First-principles data

* calcium gallium arsenide (Ca<sub>3</sub>GaAs<sub>3</sub>) (space group Pnma, no. 62): DFT (r2SCAN) average volume per atom 24.6 Å³/atom
* SrPb3S4 (space group R-3m): DFT (r2SCAN) average volume per atom 27.0 Å³/atom